monoclinic scandium selenide (Sc5Se6) (space group C2/m)
functional: r2SCAN+rVV10
shear modulus: 50 GPa
elastic modulus (E): 123 GPa

monoclinic hafnium carbide (Hf4C3) (space group C2/c), (001) facet
functional: DFT-r2SCAN
electron work function: 3.47 eV

trigonal bismuth indium telluride (BiInTe) (space group P-3m1)
functional: DFT-HSE06
E_f: -0.28 eV/atom

Cs2Th3Te6 (space group C2/m), (001) surface
functional: DFT-PBEsol
electron work function: 1.03 eV

monoclinic LuTiO3Br(001) surface (space group C2/m)
functional: band alignment (HSE06, as a correction to r2SCAN)
electron barrier height Φ_e from cubic SiC calculated with HSE06: 0.33 eV
HSE06 hole injection barrier from cubic SiC: 1.68 eV
HSE06 limiting barrier height for carriers from cubic SiC at the most stable facet: 0.33 eV

Y4AgSe3 (space group Cmmm)
functional: r2SCAN+rVV10
volume: 24.3 Å3/atom

hexagonal Pr-Ir-Al compound Pr2Ir3Al(10-11) surface (space group P63/mmc)
functional: DFT-PBEsol
surface energy per unit area: 1.68 J m⁻²

triclinic Bi8CuAl7(BO3)16(010) surface (space group P1)
functional: DFT-r2SCAN
remark: may be polar
surface energy per unit area: 0.77 J m⁻²